Computed values

1. short-circuited RuO₂(100)/Pca2_1-Hf₀.₅Zr₀.₅O₂(001)/RuO₂(100) heterostructure with each electrode terminated by its O plane, 8 cation planes thick, ordered alloy, rutile RuO2 strained to fit the film, abrupt single-domain model, polarization counted from cubic fluorite, with 1/2 O removed and 1/2 F added for each outermost cation at its top interface: PBEsol on r2SCAN+rVV10 geometries (remark: not checked against measurements; an electrode reconstructed; an energy is sensitive to spin) [E(P↑) − E(P↓)]/A 0.30 J/m2